Calculated properties

NiAgCu$_2$ intermetallic (I4/mmm), $\mathrm{Cu_{Ag}}^{0}$ center, 32-atom simulation cell by r2SCAN+rVV10 → density of states within about 0.4 eV of the Fermi level 0.593 states/eV per atom
hafnium tin oxide (HfSnO$_4$) (Pmmm), $\mathrm{V_{O}}^{0}$ center (next to 1 Hf and 2 Sn), 24-atom simulation cell by DD-RSH-CAM → theoretical widest gap near the Fermi level 2.527 eV, theoretical gap between filled and empty levels 2.527 eV
lead tin sulfide (Pb$_3$SnS$_4$) (Pmm2) by DFT-HSE06 → theoretical gap between filled and empty levels 0.124 eV
Y2CN2O2 (P-3m1), (11-20) surface, 5.5 Å film by HSE12 (remark: doubtful: it includes the strain energy of another functional's geometry) → surface energy 1.09 J/m2
calcium copper phosphide (CaCu$_4$P$_2$) (R$\bar{3}$m), $\mathrm{Si_{P}}$ center, 1 out of 8 by r2SCAN+rVV10 → substitution energy 0.85 eV
Ba$_4$SrIn$_6$ intermetallic (P$\bar{6}$m2), $\mathrm{V_{In}}^{0}$ center (10-fold site), relative to the pure elements, supercell of 33 atoms by DFT-r2SCAN → defect formation energy 1.32 eV
Mg$_2$SnGeN$_4$ (Pmn2$_1$), $\mathrm{In_{Mg}}$ center, 1 out of 8 by DFT-PBEsol → theoretical widest gap near the Fermi level 1.144 eV, theoretical gap between filled and empty levels 0.000 eV
Ag7Cu2 (C2/m), neutral Cu-on-Ag antisite (site 2 of 4), 36-atom cell, Cu-rich by r2SCAN+SOC (remark: doubtful: it includes the strain energy of another functional's geometry) → defect formation energy 0.49 eV
CaSn2Te3 (P-3m1), (10-10) surface, 3.9 Å film by DFT-HSE06 → mean distance to the nearest neighbour 2.859 Å, distance between the film's outermost nuclei 2.124 Å, shortest distance between two atoms 2.760 Å
CdZn$_7$S$_6$Se$_2$ (Cm), $\mathrm{I_{S}}$ center (site 1 of 6), 1 out of 12 by DFT-r2SCAN → lattice constant a 26.83 Å, lattice constant b 3.925 Å, lattice constant c 6.797 Å, change in volume per atom 3.316 %
Ca$_2$Ir$_2$InSn$_3$ intermetallic (Cm), (010) surface, 8.7 Å thick layer by DFT-r2SCAN → work function 3.99 eV
Ba$_2$Ir$_2$BGe$_2$ (C2/m), $\mathrm{B_{Ir}}^{0}$ center, relative to the pure elements, supercell of 28 atoms by DFT-HSE06 (remark: doubtful: it includes the strain energy of another functional's geometry) → defect formation energy 2.36 eV
L10 VIr (P4/mmm), $\mathrm{Fe_{Ir}}$ center, 1 out of 16 by DFT-PBEsol → substitution energy 1.01 eV
lutetium copper arsenide (LuCuAs$_2$) (P4/nmm), $\mathrm{Co_{Cu}}$ center, 1 out of 8 by SevenNet-0 (machine-learned potential) → substitution energy -0.06 eV
palladium sesquioxide (Pd$_2$O$_3$) (Cmmm), $\mathrm{C_{i}}^{0}$ center, 30-atom simulation cell by SG4 → density of states within about 0.4 eV of the Fermi level 0.430 states/eV per atom
tantalum diselenide (TaSe$_2$) (C2/m) by BEEF-vdW → energy of formation -0.75 eV/atom
bismuth tetratitanate (Bi$_2$Ti$_4$O$_{11}$) (P$\bar{1}$), $\mathrm{Se_{O}}$ center (site 5 of 6), 1 out of 22 by DFT-PBEsol → theoretical widest gap near the Fermi level 2.001 eV, theoretical gap between filled and empty levels 2.001 eV; vs measured: undoped Bi2Ti4O11 (monoclinic, C2/c): optical gap = 3.24 eV (powder, UV-Vis diffuse reflectance)
gold indium tin antimonide (Au$_4$In$_2$SnSb) (Pmm2) by MS0 → energy of formation -0.23 eV/atom
HfAu$_5$ intermetallic (Cmmm), (010) surface, 6.0 Å thick layer by DFT-r2SCAN → density of states within about 0.2 eV of the Fermi level 0.710 states/eV per atom
titanium aluminum chloride (TiAl$_2$Cl$_8$) (C2/c), $\mathrm{Ta_{Ti}}$ center, 1 out of 4 by r2SCAN+D3(BJ) → lattice constant a 17.02 Å, lattice constant b 7.508 Å, lattice constant c 11.77 Å, mean distance from the doped site to its 6 nearest neighbours 2.557 Å, change in volume per atom -0.204 %
scandium zirconium oxide (Sc$_6$Zr$_2$O) (C2/m) by SevenNet-0 (machine-learned potential) (remark: doubtful: it relaxed to a cell whose proportions differ from the given one's by over 8%) → volume 21.5 Å³/atom
CrMn$_2$Al intermetallic (P4/mmm) by DFT-PBEsol → density of states within about 0.4 eV of the Fermi level 0.899 states/eV per atom, spin polarisation near the Fermi level -42.14 %, shear modulus (Hill average) 116.1 GPa, Young's modulus (Hill average) 296.4 GPa, elastic constant C11 389.3 GPa, elastic constant C12 125.8 GPa
ThCr2Si2-type SrCo$_2$Si$_2$ by OFR2 (remark: doubtful: it includes the strain energy of another functional's geometry) → energy of formation -0.54 eV/atom
PbNbF6 (Fm-3m), (110) surface, 9.4 Å film by PET-MAD-S 1.6 (machine-learned potential) → surface energy 0.25 J/m2